We ran ωB97X-D3(BJ) on gaseous SeBr3⁺ (singlet, cation of: selenium tribromide) and found that its r(Se-Br) (center to ligand) is 2.254 Å and its bromine–selenium–bromine angle is 102 deg.
We ran ωB97X-D3(BJ) on gaseous SeBr2 (name: selenium dibromide) and found that its r(Se-Br) (center to ligand) is 2.291 Å and its bromine–selenium–bromine angle is 101 deg.